First-principles data

[DFT-HSE06] zincblende silicon carbide, N–vacancy complex (N_C–V_Si), 3C polytype, charge 0, spin 3/2, about C3v symmetry, nucleus: Si with 4 C at 1.88 to 1.89 Å, 4.61 Å from the atom with the most spin, mean of 6 alike (remark: a state with opposed spins is lower; not HSE06's ground state): net spin on the atom (in its Voronoi cell) = 0.006 electrons, net s spin on the atom (in its PAW sphere) = 0.001 electrons, net p spin on the atom (in its PAW sphere) = 0.003 electrons, net d spin on the atom (in its PAW sphere) = 0.001 electrons
[PBEsol on HSE06 geometries] diamond cubic silicon (Fd-3m), N on a lattice site, charge 0, spin 1/2, about C3v symmetry, nucleus: Si with 4 Si at 2.35 to 2.36 Å, 5.83 Å from the atom with the most spin, mean of 3 alike: net spin on the atom (in its Voronoi cell) = 0.017 electrons
[r2SCAN on HSE06 geometries] baddeleyite-type hafnia, substitutional Ni impurity at the Hf site, charge +2, spin 1, about C1 symmetry, nucleus: Hf with 7 O at 2.01 to 2.28 Å, 4.04 Å from the atom with the most spin (remark: a lower, rearranged state exists): net spin on the atom (in its Voronoi cell) = -0.013 electrons
[DD-PBE0 on HSE06 geometries] beta-silicon nitride, C–vacancy complex (C_N–V_N), charge -1, spin 1/2, on the N site with 3 Si at a mean 1.73 Å and the N site with 3 Si at a mean 1.74 Å, about Cs symmetry, nucleus: Si with 2 N at 1.77 Å and 1 C at 1.78 Å, 3.0 Å from the atom with the most spin: net spin on the atom (in its Voronoi cell) = 0.128 electrons
[DD-PBE0 on HSE06 geometries] bixbyite indium(III) oxide, substitutional Ni impurity at the In site, charge 0, spin 1/2, on the In site with 6 O at a mean 2.18 Å, about Ci symmetry, nucleus: Ni with 6 O at 1.96 to 2.18 Å, part of the defect and with the most spin: net spin on the atom (in its Voronoi cell) = 0.995 electrons
[r2SCAN on HSE06 geometries] ordered Hf0.5Zr0.5O2 (Pc), interstitial N atom, polar orthorhombic phase, Hf and Zr in alternate (001) planes, charge -2, spin 1/2, about C1 symmetry, nucleus: Hf with 7 O at 2.06 to 2.35 Å and 1 N at 2.46 Å, 2.46 Å from the atom with the most spin (remark: this charge is never the stable one): net spin on the atom (in its Voronoi cell) = 0.033 electrons
[DD-PBE0 on HSE06 geometries] α-quartz silica (P3_221), substitutional Sc impurity at the Si site, charge +1, spin 1, about C1 symmetry, nucleus: Sc with 5 O at 1.85 to 2.32 Å, part of the defect, 3.27 Å from the atom with the most spin (remark: a lower, rearranged state exists): net spin on the atom (in its Voronoi cell) = -0.009 electrons